{"formula": "bare Ru(0001) surface", "case": "reaction [C2H5O]* + Ru(EtCp)2 → EtCp* + [C2H5O]Ru(EtCp) (Ru(EtCp)2 = bis(ethylcyclopentadienyl)ruthenium) at a full inhibitor layer of ethanol (bound by EtOH → C2H5O* + ½ H2; 5.7 per nm²), 1.57 nm² supercell", "xc": "rev-vdW-DF2//r²SCAN+rVV10", "remark": "not checked against measurements; the separated products may be too high", "reaction energy (from the separated reactants to the separated products) [eV]": 2.59}
{"formula": "bond scission of adsorbed CHNH that gives CNH* and H* on molybdenum (321)", "xc": "r²SCAN+rVV10//rev-vdW-DF2", "remark": "not checked against measurements", "reaction energy (each species adsorbed separately) [eV]": -0.45}